First-principles data

When Ti2CN (P4/mmm) is calculated with GFN1-xTB (tight binding), the energy of mixing from TiC and TiN in the Fm-3m structure is -57.29 meV/atom.
When Ti4C3N (Pm-3m) is calculated with r²SCAN (remark: doubtful: it includes the strain energy of another functional's geometry), the energy of mixing from TiC and TiN in the Fm-3m structure is -36.05 meV/atom.